Calculated properties

α-cristobalite SiO2(101) with a single-silanol density of 4.9 × 10^14 cm⁻², etch step (*O)3Si(OH) + SF4(g) → (*O)3SiF + SF3(OH)(g) (SF4 replacing OH), cell area 1.63 nm² / transition-state theory on r²SCAN+rVV10 (remark: this method missed its lab check on barriers) / log10 of the rate of crossing the barrier in s⁻¹ (from the gas at 1 Torr, per free site, 25 °C) -7.4 / log10 of the rate of crossing the barrier in s⁻¹ (from the gas at 1 Torr, per free site, 250 °C) -4.1 / log10 of the rate of crossing the barrier in s⁻¹ (from the gas at 1 Torr, per free site, 600 °C) -2.2 / log10 of the rate constant of crossing the barrier in s⁻¹ (from the adsorbed state, 25 °C) -4.2 / log10 of the rate constant of crossing the barrier in s⁻¹ (from the adsorbed state, 250 °C) 2.2 / log10 of the rate constant of crossing the barrier in s⁻¹ (from the adsorbed state, 600 °C) 5.6